2H-AlN, scandium–germanium defect pair (Sc_Al–Ge_Al), charge 0, spin 1/2, about C1 symmetry, nucleus: Al with 4 N at 1.88 to 1.90 Å, 5.23 Å from the atom with the most spin
functional: HSE06 hybrid DFT
remark: this charge is never the stable one
quadrupole coupling constant C_Q(²⁷Al): 1.81 MHz
nuclear quadrupole coupling asymmetry η: 0.48
Voronoi spin population of the atom: 0.004 electrons
s-projected spin magnetization within the atom's PAW sphere: 0.002 electrons
p contribution to the site's PAW-sphere spin magnetisation: 0.001 electrons

alpha-Al2O3 (R-3c), silicon–hafnium defect pair (Si_Al–Hf_Al), charge +1, spin 1/2, about C3 symmetry, nucleus: Al with 6 O at 1.81 to 2.01 Å, 3.8 Å from the atom with the most spin, mean of 3 alike
functional: HSE06 hybrid DFT
remark: this charge is never the stable one; the sign means little, as η is near 1
quadrupole coupling constant C_Q(²⁷Al): -4.11 MHz
nuclear quadrupole coupling asymmetry η: 0.95